Simulation summary

Calculations on the barium zirconium nitride BaZr4N5 (C2/m, no. 12) with a learned potential yield a MLIP-relaxed energy of the most stable alternative polymorph from a structure search relative to the MLIP-relaxed crystal of -111 meV per atom.